Simulation summary

Ta4RhNi (I422), on the lattice of Ta4RhSn / GGA-PBEsol / elastic stiffness constant C33: 260.6 GPa / elastic stiffness constant C44: 58.69 GPa / ν (Hill average): 0.333 / aggregate compressional wave velocity VP: 3.957 km/s / S-wave velocity of the polycrystalline material: 1.982 km/s / Debye temperature from elastic constants: 253.2 K
trigonal InAl5P3Sb3 (#156), +1.6% (0001) biaxial strain, out-of-plane dimension fixed / HSE06 / calculated direct band gap: 0.241 eV
triclinic GaAlSTeSe (#1), -1.5% (100) biaxial strain, out-of-plane dimension fixed / r²SCAN / hole effective mass (harmonic mean over directions): 0.591 m₀ / median photon energy of the optical transitions: 5.537 eV / elastic strain energy: 3.541 meV atom⁻¹ / average in-plane stress (σxx + σyy)/2 (tensile > 0): -1.373 GPa
rhombohedral Tl6WO12 (#148) / mTASK / E_onset (α = 10 μm⁻¹): 2.757 eV / reflectance at 589 nm: 20.86 % / n(589 nm): 2.665 / extinction coefficient at 589 nm: 0.193 / n(193 nm): 1.558 / extinction coefficient at 193 nm: 1.255